- tetragonal Ca2Cu4Zn3Al (P-4m2), neutral Cu on the Zn site (Cu_{Zn}) (4-fold site), 30-atom host supercell: PBEsol density of states within about 0.4 eV of the Fermi level 0.440 states/eV per atom
- monoclinic Sr2ZnO2I2 (C2/m), S substitutional on I (S_{I}), 1 out of 12: PBEsol net spin moment of the cell 1 μB, largest spin moment on one atom 0.413 μB
- TiAu4Zn3 (P4/mmm), Ni substituting for Au, 1 in 16: PBEsol density of states within about 0.4 eV of the Fermi level 0.501 states/eV per atom
- tetragonal CuCr5Se8 (I-4m2), neutral vacant Se site (Vac_{Se}) (next to 3 Cr and 1 Cu), 28-atom host supercell: r²SCAN+rVV10 density of states within about 0.4 eV of the Fermi level 0.274 states/eV per atom, spin polarisation near the Fermi level 95.58 %, net spin moment of the cell 32 μB, largest spin moment on one atom 3.479 μB
- tetragonal ordered SrPt2Ga0.5Al1.5 (P-4m2), neutral Pt on the Al site (Pt_{Al}) (4-fold site), pure-element reservoirs, 30-atom supercell: r2SCAN formation energy 0.70 eV
- tetragonal ordered Ta0.8Nb0.2Mo (110) surface (P4/mmm), film thickness 6.8 Å: HSEsol calculated band gap 0.00 eV
- tetragonal Sc2ZrIr9 (P4/mmm), neutral vacant Ir site (Vac_{Ir}) (site 1 of 4), pure-element reservoirs, 24-atom supercell: PBEsol formation energy 2.60 eV
- cubic Ti6Rh7Al16 (Fm-3m), neutral Al on the Rh site (Al_{Rh}) (site 1 of 2), 29-atom host supercell: LDA density of states within about 0.4 eV of the Fermi level 0.416 states/eV per atom
- tetragonal Pt5SnSb (P4/mmm), Si substitutional on Sb (Si_{Sb}), 1 out of 4: r2SCAN density of states within about 0.4 eV of the Fermi level 0.319 states/eV per atom
- MgSnC2O6 (R-3), neutral Sn vacancy, 40-atom cell: HSE06 mean outward shift of the defect site's first shell of neighbours 0.102 Å, largest shift of a host atom 0.481 Å
- orthorhombic MnCd15As32 (I222): HSE06 lattice constant a 11.37 Å, lattice constant b 11.40 Å, lattice constant c 18.78 Å
- TiNb2Mo (Fm-3m), W substituting for Nb, 1 in 32: r²SCAN+rVV10 density of states within about 0.4 eV of the Fermi level 1.326 states/eV per atom